Computed values

At the r2SCAN on r2SCAN+rVV10 geometries level, a surface W atom (bonded to H and 10 W; level with the adsorbate-free surface's top heavy atom; one of 2 alike) beside reacted BuSH (split into C4H9S (on W) and H (on W)) on bare W(110) slab (adsorbed at a surface density of 0.88 × 10¹⁴ per cm²) (remark: other products may be lower) shows a ground-state q_Bader(W) of 0.10 e, a final-state Bader charge of W, including the core-hole charge of -0.48 e and a range of initial-state W 4f7/2 core-level shifts among like atoms (max − min) of 0.09 eV.